First-principles data

Sc$_3$Zr (space group C2/m, no. 12), neutral nitrogen at an interstitial site, 32 atoms/cell by optB88-vdW => density of states within about 0.4 eV of the Fermi level 1.507 states/eV per atom
NbFeIrNi (space group Pmmm, no. 47) by r2SCAN+rVV10 => density of states within about 0.4 eV of the Fermi level 0.471 states/eV per atom, spin polarisation near the Fermi level -42.33 %, largest spin moment on one atom 2.458 μB